We ran PBE0+D3(BJ) on Y3ScIn4Al4N12 (space group P3m1, no. 156) and found that its calculated band gap is 3.39 eV. When GaAlN2 (space group P3m1, no. 156) is calculated with DFT-PBE, the V/N is 11.2 Å^3/atom. We ran PET-OMat-S (machine-learned potential) on the (10-10) surface of TiNbRu4Al2 (space group R-3m) (3.8 Å film) and found that its surface energy γ is 2.64 J/m². When a substitutional Ga impurity at the Nb site (GaNb) in NbWS3Te (space group P3m1, no. 156) (1 in every 4 substituted) is calculated with PBE+D3(BJ), the substitution energy is 2.10 eV. We ran PBE+D3(BJ) on BaZrTe6 (space group Amm2, no. 38) and found that its E_f is -0.71 eV per atom. When a substitutional Sn impurity at the In site (SnIn) in InBP2 (space group P-4m2, no. 115) (1 in every 8 substituted) is calculated with DFT-PBE, the substitution energy is 0.96 eV. When PtBiSb (space group R3, no. 146) is calculated with DFT-PBEsol, the electronic density of states near the Fermi level (within about 0.4 eV) is 0.275 states/eV per atom. When a substitutional Sb impurity at the Sn site (SbSn) (site 1 of 5) in SnC (tin carbide) (space group P3m1, no. 156) (1 in every 15 substituted) is calculated with DFT-PBEsol, the lattice parameter a is 3.567 Å, the unit cell dimension c is 14.54 Å, the average distance from the impurity site to the 4 nearest atoms is 2.163 Å and the per-atom volume change ΔV/V0 is 0.665 %. When Ba2PtAuAs2 (space group P-6m2, no. 187) is calculated with DFT-PBEsol, the modulus of rigidity (Hill average) is 32.61 GPa, the polycrystalline Young's modulus (Hill) is 84.27 GPa, the C11 is 137.3 GPa, the C12 is 70.97 GPa, the C13 is 32.92 GPa and the C33 is 88.97 GPa. When ZrNb2Ga9 (space group C2/m, no. 12) is calculated with DFT-PBE (remark: doubtful: it includes the strain energy of another functional's geometry), the E_f is -0.35 eV per atom. We ran DFT-HSE06 on a (010) film of V2O5 (about 12 Å thick, with S for the outermost O) and found that its E_vac − E_CBM is 5.29 eV. When a substitutional N impurity at the C site (NC) in Si2CGe (space group P3m1, no. 156) (1 in every 9 substituted) is calculated with DFT-PBE, the electronic density of states near the Fermi level (within about 0.4 eV) is 0.219 states/eV per atom.